First-principles data

r2SCAN run on V (vanadium metal) (space group Im3̄m), coherent twin interface on the (112) plane, with an in-plane translation away from the ideal structure (remark: not checked against measurements; a lower, probably false magnetic state was set aside) finished: fault energy per unit area = 228 mJ/m²
ωB97M-V//ωB97X-D3(BJ) run on the gas-phase dissociation NEt2 → NEt + C2H5, parent molecule: diethylaminyl radical (remark: not checked against measurements) finished: BDE(0 K) = 3.14 eV